First-principles data

At the DFT-r2SCAN level, Ca2YSbO6 (R3) shows a maximum squared thickness-shear coupling factor of 5.9 %, a highest transverse thin-film piezoelectric coefficient e$_{31}$,f of 0.96 C m⁻² and a maximum energy harvesting figure of merit of 5.9 GPa.